Simulation summary

## InSiS₃ [P3̄1m], +0.5% biaxial strain parallel to (0001)
r2SCAN+D4 results
V/N: 22.2 Å3/atom

## BeCdSe₂ [P4̄m2]
PET-OMat-S+D3(BJ) (machine-learned potential) results
V/N: 22.1 Å3/atom